Calculated properties

| formula | symmetry | case | functional | remark | result |
|---|---|---|---|---|---|
| cubic Rh₂CuAl (110) | #225 | 10.4 Å thick | DFT-HSE06 | doubtful | N(E) within ~0.2 eV of EF 0.454 states/eV per atom |
| orthorhombic Ti₅C₄O (001) | #71 | 22.8 Å thick | DFT-HSE06 | - | N(E) within ~0.2 eV of EF 0.195 states/eV per atom |
| rhombohedral Sc₂AsS (10-10) | #166 | 10.8 Å thick | DFT (LDA) | - | N(E) within ~0.2 eV of EF 0.566 states/eV per atom |
| tetragonal PtNi₄Cu₄ (100) | #139 | 7.6 Å thick | DFT-r2SCAN | - | N(E) within ~0.2 eV of EF 0.664 states/eV per atom; electron spin polarization in an energy window around EF -47.95 %; maximum local spin moment 0.879 μB |
| tetragonal Zr₅Cu₂Al (100) | #139 | 10.7 Å thick | DFT-HSE06 | - | N(E) within ~0.2 eV of EF 0.758 states/eV per atom |
| Ag2PdSn | P-6m2 | (11-20) surface, 6.0 Å film | DFT-r2SCAN | doubtful | N(E) within ~0.2 eV of EF 0.451 states/eV per atom |
| monoclinic Fe₃Pt₂Pd (001) | #10 | 19.6 Å thick | DFT-r2SCAN | - | N(E) within ~0.2 eV of EF 0.638 states/eV per atom; electron spin polarization in an energy window around EF -56.64 %; maximum local spin moment 3.282 μB |
| monoclinic Hf₄S (001) | #13 | 11.4 Å thick | DFT-r2SCAN | - | N(E) within ~0.2 eV of EF 0.979 states/eV per atom |
| tetragonal MgHf₂Ni₂ (100) | #127 | 14.4 Å thick | vdW-DF-cx | - | N(E) within ~0.2 eV of EF 0.784 states/eV per atom |
| tetragonal MgPt₄Pd₄ (100) | #139 | 8.3 Å thick | MVS | - | N(E) within ~0.2 eV of EF 1.267 states/eV per atom |
| tetragonal TiW₂ | #139 | - | DFT-r2SCAN | - | N(E) within ~0.2 eV of EF 0.953 states/eV per atom; average Fermi velocity 4.366 10⁵ m/s |
| TiPdP | - | (001)-oriented slab, approximately 11 Å thick, indexed in the ordered unit cell, with Zr on the outermost Ti sites | WC | - | N(E) within ~0.2 eV of EF 0.738 states/eV per atom |
| Nb4Ir5Zn | P4/mmm | (101) surface, 8.5 Å film | vdW-DF3-opt1 | - | N(E) within ~0.2 eV of EF 0.957 states/eV per atom |
| tetragonal CoNiCu | #99 | - | HISS | - | N(E) within ~0.2 eV of EF 0.247 states/eV per atom; electron spin polarization in an energy window around EF -20.82 %; maximum local spin moment 2.173 μB |
| tetragonal ordered SnAs₀.₈P₀.₂ (100) | #139 | 8.0 Å thick | r2SCAN+D3(BJ) | doubtful | N(E) within ~0.2 eV of EF 0.396 states/eV per atom |
| tetragonal Pd₂CuIn (100) | #139 | 10.1 Å thick | r2SCAN+SOC | doubtful | N(E) within ~0.2 eV of EF 0.362 states/eV per atom |